Simulation summary

dissociation of adsorbed RhF6 into adsorbed RhF5 and adsorbed F on the Si-terminated (011) surface of MnP-type RhSi (b < a < c setting) precovered with 7.6 Cl per nm², 1.58 nm² surface supercell / rev-vdW-DF2 (remark: this method missed its lab check on clean surfaces' barriers; the layer rearranges into a higher form than its reference, and a lower one may exist; any barrier to entering the layer is left out) / energy of the transition state relative to the gas-phase reactant: -4.23 eV
H_i near the interface of Al0.5Ga0.5N grown pseudomorphically on GaN(0001), 2.7 Å inside GaN from interface 1, where its (0001) Ga face meets Al0.5Ga0.5N, bonds to 1 N in charge state +1 and to 3 Ga in charge state -1 / HSE (remark: one site in one model) / net spin moment (charge state +1): 0.00 μB / length of the H atom's shortest bond, to N (charge state +1): 1.005 Å / intrinsic atomic orbital (IAO) charge of the H atom (charge state +1): 0.24 e